According to HSE06 on r2SCAN geometries, a Zn atom (bonded to 4 O; 3.51 Å from the defect) at interstitial H (charge -1; as H on metal; nearest metals Ga at 1.6 Å, Zn at 2.4 Å, Ga at 3.3 Å, Zn at 3.4 Å and Zn at 3.5 Å) in low-density a-InGaZnO$_{4}$ model with ρ = 4.75 g·cm⁻³ (remark: such values missed their lab check; a learned potential made the glass; usually not the lowest form at this charge) has a quadrupole coupling C_Q of ⁶⁷Zn of -20.1 MHz.